Calculated properties

r2SCAN+rVV10 predicts that a shorted capacitor of wurtzite Al0.67Sc0.33N (0001) between Pt(111) electrodes (8 cation planes thick, ordered alloy with zigzag chains of the rarer cation, fcc Pt strained to fit the film, abrupt single-domain model, with Mg in place of all the outermost cations at its top interface, polarized away from the top interface, at the interface that the polarization points away from) (remark: not checked against measurements) has a density of atomic contacts across the interface between film-side N and electrode-side Pt of 25.3 per nm², a d_min(N_film–Pt_electrode) of 2.05 angstrom, an average N(film)–Pt(electrode) contact distance of 2.10 angstrom, a density of atomic contacts across the interface between film-side Mg and electrode-side Pt of 21.7 per nm², a d_min(Mg_film–Pt_electrode) of 2.65 angstrom and an average Mg(film)–Pt(electrode) contact distance of 2.93 angstrom.